Computed values

| crystal | system | theory | remark | result |
|---|---|---|---|---|
| vacant As site close to the coherent, pseudomorphic Al0.25Ga0.75As/GaAs(001) interface | in the Al0.25Ga0.75As, 2.1 Å away from interface 1, site bonded to 1 aluminum and 3 gallium atoms | TASK | one site in one model; a metastable level in HSE06; not converged with the cell's size; the same calculation in HSE06 missed its lab check | transition level above valence band of GaAs (0/-1) 0.56 eV; transition level above valence band of GaAs (-1/-2) 1.10 eV; transition level above valence band of GaAs (-2/-3) 1.05 eV |
| interstitial H near the interface of pseudomorphic In0.5Ga0.5P on GaAs(001) | 4.2 Å into the GaAs from interface 1, bonded to 1 As + 1 Ga at charge +1, bonded to 1 Ga at charge -1 | HISS | one site in one model; the same calculation in HSE06 missed its lab check | transition level above valence band of GaAs (+1/-1) 1.04 eV |